Calculated properties

formula, symmetry, functional, result
Tl2Sn3Se6, C2/m, r²SCAN+rVV10, "electrons per atom (filled shells, Tl 6s) 1.9; band centre from the Fermi level (filled shells, Tl 6s) -5.25 eV; electrons per atom (filled shells, Tl 6p) 1.1; electrons per atom (filled shells, Sn 5s) 1.5; band centre from the Fermi level (filled shells, Sn 5s) -7.25 eV; electrons per atom (filled shells, Sn 5p) 2.0"
EuSn5I12, C2/m, r²SCAN+rVV10, site moments (Eu) 6.92 μB
GaCr3VTe8, R3m, r²SCAN+rVV10, mean Bader basin volume (Ga) 18.5 Å³; mean Bader basin volume (Cr) 12.2 Å³; mean Bader basin volume (V) 12.0 Å³; mean Bader basin volume (Te) 35.1 Å³
Ba16Pt3Au5, Cm, r²SCAN, states at Fermi level with spin-orbit coupling 0.54 per eV per atom
K2AuP, Cmcm, r²SCAN+rVV10, bulk over shear modulus 2.11; longitudinal sound speed 3.11 km/s; transverse sound speed 1.68 km/s; mean sound speed 1.87 km/s; Debye temperature 185 K; minimum lattice thermal conductivity 0.40 W/(m K)
potassium trichlorostannate, R3c, r²SCAN+rVV10 shifted to the HSE06 gap, onset of direct absorption at 1 per μm 4.20 eV; theoretical onset above band gap 0.00 eV; onset of direct absorption at 10 per μm 4.30 eV; direct absorption at 589 nm 0.00 per μm; efficiency of an ideal solar cell 0.5 μm thick by direct absorption 0.0 %
AgNbF6, P4_2/mcm, r²SCAN, formation energy -2.86 eV/atom
Mg4Ga3, P-3, r²SCAN, formation energy -0.13 eV/atom
RbTbSe2, R-3m, r²SCAN+rVV10, elastic constant (C11) 80.7 GPa; elastic constant (C12) 21.6 GPa; elastic constant (C13) 24.9 GPa; elastic constant (C33) 72.1 GPa; elastic constant (C44) 27.6 GPa; elastic constant (C14) 11.1 GPa
HgNpVI6, P312, HSE06, theoretical band gap 1.07 eV
La2Pt4ZnAl3, P-4m2, r²SCAN, "electrons per atom (filled shells, La 5d) 2.1; band centre from the Fermi level (filled shells, La 5d) -2.76 eV; electrons per atom (filled shells, La 4f) 0.2; band centre from the Fermi level (filled shells, La 4f) -2.22 eV; electrons per atom (filled shells, Pt 5d) 9.1; band centre from the Fermi level (filled shells, Pt 5d) -3.73 eV"
Pd2Sn, Pnma, r²SCAN, mean Bader charge (Pd) -0.38 e; mean Bader charge (Sn) 0.76 e
Ca2La3Sb3O14, R-3m, r²SCAN, distance to the next valence band 0.00 eV
CuMoO4-III, P-1, r²SCAN, electron mass (at 25° from the normal to the bc plane) 2.3 m_e; electron mass (at 34° from the normal to the ac plane) 5.1 m_e; electron mass (at 33° from c) 23 m_e
RbLiAg2Cl4, I222, r²SCAN+rVV10, formation energy -1.42 eV/atom
Cs2HgZn2H6, P-1, r²SCAN, theoretical least direct gap 3.42 eV; theoretical band gap with spin-orbit coupling 2.85 eV